Computed values

the Ar–Ta pair (neutral atoms, isolated) (lowest electronic state found, relative to the separated-atom limit) was studied in scalar-relativistic Hartree-Fock (remark: not checked against measurements; lacks spin-orbit coupling, which matters here), where its interaction energy at a separation of 1.6 Å equals 15.95 eV, its interaction energy at a separation of 1.8 Å equals 7.699 eV, its interaction energy at a separation of 2 Å equals 3.728 eV, its interaction energy at a separation of 2.2 Å equals 1.881 eV, its interaction energy at a separation of 2.4 Å equals 1.045 eV and its interaction energy at a separation of 2.6 Å equals 0.669 eV. the cleavage of Al(CH3)3* into Al(CH3)2* and CH3* on the aluminum-terminated (001) face of theta-CuAl2 already bearing 6.8 adsorbed CH3 per square nanometer (1.46 nm² surface supercell) was studied in RPBE//rev-vdW-DF2 (remark: this method puts whole depositions too far uphill; the surface itself rearranges; the layer rearranges into a higher form than its reference, and a lower one may exist), where its reaction energy for separately adsorbed reactants and products equals 1.61 eV. Within DFT-r2SCAN, orthorhombic lanthanum ditelluride (LaTe2) [Pma2, No. 28] (DFT-r2SCAN optimised structure, b0 < a0 < c0) (remark: without dispersion, so weakly bound layers or chains may lie too far apart; its Fermi surface is small, so slight doping could change this greatly) is found to have a ρ₀λ product along a (constant mean free path approximation) of 293 ×10⁻¹⁶ Ω m², a ρ₀λ product along b (constant mean free path approximation) of 527 ×10⁻¹⁶ Ω m², a c-axis ρ₀λ figure of merit in the constant-mean-free-path approximation of 2460 ×10⁻¹⁶ Ω m² and a ρλ (constant λ, from direction-averaged σ) of 525 ×10⁻¹⁶ Ω m². Within CCSD(T)//ωB97X-D3(BJ), the gas-phase dissociation SnH3(iPr) → SnH3 + iPr (remark: not checked against measurements) is found to have a bond dissociation energy (BDE) at 0 K of 2.64 eV. Within harmonic transition-state theory on optB88-vdW//rev-vdW-DF2, Al(CH3)F2* dissociation into AlF2* and CH3* on Mo(111) (remark: the same calculation in rev-vdW-DF2 missed its lab check on barriers) is found to have a log10(k1/s⁻¹), forward step, T = 200 °C of 6.5, a log10(k1/s⁻¹), forward step, T = 300 °C of 7.6, a log10(k1/s⁻¹), forward step, T = 400 °C of 8.4, a log10 of the reverse rate coefficient in s⁻¹ per surface site at 300 °C, for unit coverages of the reacting species of 9.1 and a base-10 logarithm of the reactive sticking coefficient at 300 °C of 0.0. Cp adsorbed on Al/Sc-terminated Al3Sc(111) was studied in rev-vdW-DF2, where its net atoms-in-molecules (AIM) charge of the adsorbate equals -0.59 e, its ΔΦ (after minus before adsorption) at one adsorbate per 1.16 nm² equals -0.31 eV and its highest-frequency harmonic mode of the adsorbate equals 3134 cm-1. Within ωB97M-V//r²SCAN+rVV10, the ligand transfer F* + HCl → Cl* + HF, which hands Cl to a top Zr atom (originally bonded to 6 F) on β-ZrF4(-111) (1.80 nm² cell) (remark: not checked against measurements) is found to have an E_ads of the reactant prior to reaction (more negative = stronger binding) of -0.39 eV, a ΔEr from isolated reactants to desorbed products of 0.29 eV, an energy change from the separated reactants to the products as adsorbed, desorption not included of 0.14 eV and a desorption energy (E_des) of the gas-phase product of 0.16 eV. the EI fragmentation CoF(OH) + e⁻ → [OH]⁺ + CoF + 2e⁻ (gas phase) was studied in r²SCAN-D4//ωB97X-D3(BJ) (remark: not checked against measurements; a ground state's spin is unsure), where its thermodynamic threshold energy at 0 K equals 17.30 eV. Within scalar-relativistic ωB97M-V, the O–Sn pair (neutral atoms, isolated) (lowest electronic state found, relative to the separated-atom limit) (remark: not checked against measurements) is found to have an interaction energy at a separation of 0.2 Å of 7494.7 eV, an interaction energy at a separation of 0.25 Å of 4628.1 eV, an interaction energy at a separation of 0.3 Å of 3033.1 eV, an interaction energy at a separation of 0.35 Å of 2100.9 eV, an interaction energy at a separation of 0.4 Å of 1515.5 eV and an interaction energy at a separation of 0.45 Å of 1111.5 eV. Within HSE06 on r²SCAN geometries, a Zn atom (neighbours O at 1.88, 1.90 and 2.02 Å; H at 1.73 Å; nearest metal Zn at 2.71 Å; 1.73 Å from the defect) at interstitial H (charge 0; as H on metal; nearest metals Zn at 1.7 Å, Zn at 1.7 Å, Ga at 3.1 Å, Ga at 3.2 Å and Zn at 3.4 Å) in amorphous InGaZnO4 (remark: a learned potential made the glass; the structure isn't a minimum in HSE06; the isotropic part lacks core polarization; this form is never the stable one in HSE06) is found to have an a_iso(⁶⁷Zn) of -51.3 MHz, a ⁶⁷Zn hyperfine tensor eigenvalue closest to zero of -36.7 MHz, a ⁶⁷Zn hyperfine tensor eigenvalue of second-largest magnitude of -49.7 MHz and a ⁶⁷Zn hyperfine tensor eigenvalue of greatest magnitude of -67.4 MHz. Within rev-vdW-DF2//r²SCAN+rVV10, the reaction Mo(cht)(CO)3 → Mo(cht)(CO)2* + CO (Mo(cht)(CO)3 = tricarbonyl(cycloheptatriene)molybdenum) on amorphous Ta2O5 with 4.7 OH per nm² (1.27 nm² cell) (remark: not checked against measurements; one patch of a glass that a learned potential made; other bonds change too; the slab has a lower form) is found to have a ΔE_rxn (separated reactants → adsorbed products) of -0.29 eV, an overall energy change of reaction from isolated reactants to isolated products of 0.16 eV and a product desorption energy of 0.45 eV. Within r²SCAN+rVV10, the reaction N-AlMe2* + N2H4 → N-AlMe(NHNH2)* + CH4 (co-reactant's ligand exchange; following N-H* + AlMe3 → N-AlMe2* + CH4; the grafted Al is bonded to one N and one NH2 of the surface) on AlN(10-10) fully covered by NH2 on the top Al sites and H on the top N sites, one per site (surface cell area 0.93 nm²) (remark: the saddle covers only part of the step) is found to have a d(Al–N) at the TS (bond formed) of 1.82 Å, a d(H–N) at the TS (bond formed) of 1.02 Å, a d(H–C) at the TS (bond formed) of 1.35 Å, a transition-state interatomic distance of the N–H bond broken in the reaction, smaller of two values of 1.45 Å, a R(N-H) in the transition-state geometry, longer of the two bonds broken of 2.73 Å and a TS bond length of the Al–C bond that is cleaved of 2.11 Å. An O atom (bonded to 2 In and 1 Ga; 2.96 Å from the defect) at an O vacancy (charge 0; the missing O was bonded to 1 In and 2 Ga; nearest metals In at 1.6 Å, Ga at 1.7 Å, Ga at 2.1 Å, Ga at 3.5 Å and Ga at 3.7 Å) in In-Ga-Zn oxide (amorphous, 1:2:1 metal atomic ratio) was studied in HSE06 on r²SCAN geometries (remark: such values missed their lab check; a learned potential made the glass), where its ¹⁷O QCC (C_Q) equals 5.34 MHz. Within ωB97X-D3(BJ), the gas-phase abstraction Ru(PhEt)(chd) + H → Ru(cyclo[C(CH2CH2)CHCHCHCHCH])(chd) + H2 (PhEt: ethylbenzene, chd: 1,3-cyclohexadiene) is found to have a ΔS of reaction at 1 bar and 298 K of 21.0 J/(mol K) and a zero-point vibrational energy contribution to the heat of reaction of -12.7 kJ mol⁻¹. a free-standing (100) film of 6 cation layers cut from brookite (Pbca) TiO2 (indexed on a 9.2 × 5.4 × 5.1 Å cell, with 4 H2O taken up on each face per 28 Å² cell) was studied in PBEsol on r²SCAN+rVV10 geometries (remark: the same calculation in r2SCAN+rVV10 missed its lab check), where its surface formation energy (mean of both faces, relative to the crystal and free H2O at 0 K) equals -1.1 J/m^2 and its adsorption energy per H2O relative to the bare film (negative if favorable) equals -0.924 eV. the gas-phase dissociative electron attachment e⁻ + ZnEt(OSiH3) → ZnEt⁻ + SiH3O was studied in CCSD(T)//ωB97X-D3(BJ) (remark: not checked against measurements), where its thermodynamic threshold energy at 0 K equals 4.02 eV. Interstitial W in 2H-MoS2 [P63/mmc] was studied in r²SCAN+rVV10 with HSE06 band edges (remark: a lower state may be missing; spin-orbit coupling matters here, and is left out; less sure for a partly filled d or f shell), where its transition level ε(2+/3+) measured from the VBM equals 0.35 eV, its transition level ε(2+/3+) measured down from the CBM equals 1.12 eV, its transition level ε(+/2+) measured from the VBM equals 0.68 eV and its transition level ε(+/2+) measured down from the CBM equals 0.80 eV. An Ir atom (in C10H14IrO4; bonded to 4 O, and to 2 N of the surface) of the adsorbed product of the step N-H* + Ir(acac)3 → N-Ir(acac)2* + Hacac on (0001) face of beta-Si3N4 bearing 6.0 NH2 and 6.0 NH species per square nanometre (adsorbed at a surface density of 0.67 × 10¹⁴ per cm²) was studied in HSE06 ΔSCF on r²SCAN+rVV10 geometries (remark: its lab check passed, but had no case like this; its calibration, in a metal, may not carry over; the product may have lower forms; less sure for a transition metal in a compound), where its iridium 4f7/2 ionisation energy referred to the adsorbate-free surface's vacuum level after calibration against a single measured line equals 66.24 eV. Al(CH3CH(CH2)CH3)Cl2 adsorbed on Al/Ni-terminated NiAl(110) was studied in rev-vdW-DF2, where its nearest-neighbour Al_ads–Ni_surf distance equals 2.37 Å, its shortest Al_ads–Al_surf distance equals 3.09 Å, its nearest-neighbour Cl_ads–Al_surf distance equals 2.46 Å, its adsorbate Al–C bond length equals 1.98 Å, its d_C–C of the adsorbed species equals 1.53 Å and its length of the longest Al-Cl bond within the adsorbed species equals 2.31 Å. Within PW6B95-D3(BJ)//ωB97X-D3(BJ), the gas-phase reaction of W(CO)5 with CH3OH giving the oxidative-addition product WH(CH3O)(CO)5 (remark: the same calculation in ωB97M-V missed its lab check on activation energies) is found to have a 298 K activation enthalpy for the singlet channel measured from the separated-reactant asymptote of 78.7 kJ mol⁻¹. Hf0.5Zr0.5O2, tetragonal, S.G. P42/nmc, cation sites 12.5% Sc and 12.5% Ta (no applied stress, one SQS realization with cell contents Hf12Zr12Sc4Ta4O64) was studied in DFT-HSE06 (remark: the same calculation in r2SCAN+rVV10 missed its lab check; the tetragonal cell is distorted, and is tetragonal only on average), where its εr^S (static, mean) equals 40.9, its smallest principal static relative permittivity, strain-clamped equals 19.2, its middle eigenvalue of the static dielectric tensor at fixed strain equals 38.1 and its largest eigenvalue of the static dielectric tensor at fixed strain equals 65.5. a free-standing slab model of the (011) surface of polar orthorhombic Pmn2_1 HfO2 containing 3 cation layers (indices referred to a 3.4 × 5.1 × 3.8 Å cell, clean surfaces, faces labeled by the as-cut polarization) was studied in one-shot HSE06 on r²SCAN+rVV10 orbitals and geometries (remark: not checked against measurements; the film left that phase as it relaxed, and what it became depends on the search; the k-mesh can miss a band edge), where its ionization potential of the positively poled surface equals 7.58 eV, its ionization potential of the negatively polarized surface equals 7.58 eV, its electron affinity of the positive polar surface equals 1.86 eV, its EA (negative polar face) equals 1.86 eV and its calculated Eg (counting any surface states) equals 5.7 eV. silicon-alloyed rutile TiO2 containing 1 Si in place of Ti per 8 formula units ((110) film, +2% epitaxial strain, P1 phase, parent rutile axes a ≤ b) was studied in DFT (LDA) (remark: the same calculation in r2SCAN+rVV10 missed its lab check; functionals disagree on how polar it is; for one orientation of the dopants; the cell is polar, so this may be a frozen ferroelectric's response; r2SCAN+rVV10 missed a lab check of how strain shifts anatase's soft mode; undoped rutile TiO2 comes out much too soft), where its soft TO mode frequency for E ∥ a equals 45 cm-1, its wavenumber of the soft transverse optical phonon polarised along b equals 45 cm-1, its polar soft-mode frequency ωSM along c equals 35 cm-1, its Δε_soft/ε_ion along a equals 0.14, its fraction of the b-axis ionic permittivity due to the soft mode equals 0.41 and its soft-mode fraction of the ionic dielectric constant along c equals 0.16. Within ωB97M-V/SMD//B3LYP-D4, the aqueous cleavage of the Si-N bond of Si(NHSiH3)2(NH2)-NHSiH3 (a cluster model of silicon nitride) by water (helped by H3PO4) (3 further explicit waters, etchant at 1 mol/L, an alternative to the lowest path found, associative path) (remark: this method missed its lab check; ωB97M-V's Si-N barriers are far below those from measured etch rates) is found to have a Gibbs energy of activation at 25 °C taken as the largest increase from the reactants or any preceding minimum of 33.6 kJ mol⁻¹. P63mc 4H-SiC with 1.56% substitution of C by Sb (7.6×10²⁰ cm⁻³) (periodic supercell, dopant charge state q = 0, h site next to 4 Si, undoped r2SCAN cell parameters, site point group 3m, SOC not included) was studied in HSE06 on r²SCAN geometries (remark: not checked against measurements; another form is close in energy, and other methods may prefer it; the valence band edge is ill-defined), where its energy shift upon doping of the lowest component of the split valence band maximum equals -0.205 eV, its spectral weight (SW) of the lowest of the levels split from the top of the valence band equals 53 %, its energy shift upon doping of the second-lowest component of the split valence band maximum equals 0.340 eV and its SW of the 2nd-lowest VBM sublevel equals 43 %. Within HSE06 on r²SCAN geometries, substitutional Bi solute on the N site at the (0001) growth fault (I1) in hexagonal gallium(III) nitride (GaN) [P63mc, No. 186] (in the q = 0 charge state) (remark: not checked against measurements) is found to have an E_seg at the site nearest the fault plane, negative for binding of -0.074 eV and a minimum segregation energy among sites near the fault, negative if attractive of -0.098 eV. A H_N center in h-boron nitride (using elemental reference phases for the atomic chemical potentials) was studied in r²SCAN+rVV10 with HSE06 band edges (remark: not checked against measurements), where its formation energy with the Fermi level at midgap equals 6.77 eV and its stable charge state q at midgap EF equals 0.00 e. Within r²SCAN+rVV10, SrTiO3 (perovskite, 4 f.u. cell, 1 Ba in place of Sr) ((111) film at -2% biaxial strain, space group Pm, pseudocubic axes a ≤ b ≤ c) (remark: not checked against measurements; functionals disagree on how polar it is; for one orientation of the dopants; the cell is polar, so this may be a frozen ferroelectric's response; omits the quantum motion that keeps real SrTiO3 non-polar; includes local shifts around the defects) is found to have an ionic polarization calculated from formal charges of 7.0 μC cm⁻². Within DFT-r2SCAN, tetragonal (P42/nmc) ZrO2 with uncompensated vacancies on 1.56% of the O sites (clamped to the polar phase's (111) plane at +2% biaxial strain, in its own lowest orientation, Zr32O63 cell) (remark: not checked against measurements; the tetragonal cell is distorted, and is tetragonal only on average) is found to have an average ion-clamped dielectric constant ε∞ of 5.18. Within DFT-r2SCAN, a Fe_Ti center in orthorhombic titanium disilicide (TiSi2) [Fddd, No. 70] is found to have a q_Bader(Fe) of 0.11 e, a local magnetic moment on Fe of 1.97 μ_B, a defect relaxation volume of -6.5 Å³, a nearest Fe–Si separation of 2.49 Å and a nearest Fe–Ti separation of 3.20 Å. The N_O-S_O complex in α-quartz silicon dioxide (in the q = -1 charge state) was studied in DFT-r2SCAN (remark: such values missed their lab check; the frozen core may make Si's shifts 10 to 20% too large), where its initial-state ΔBE(Si 2p) vs. defect-free crystal (single atom at r = 1.0 Å from defect center) equals -2.06 eV, its initial-state ΔBE(Si 2p) vs. defect-free crystal (single atom at r = 2.4 Å from defect center) equals -0.92 eV and its initial-state ΔBE(Si 2p) vs. defect-free crystal (single atom at r = 2.9 Å from defect center) equals -2.03 eV. Within DFT-r2SCAN, a Ru_Al center in aluminum arsenide (AlAs) (in the q = +1 charge state) is found to have a Ru self-force constant (same in all directions) of 16.1 eV/Å².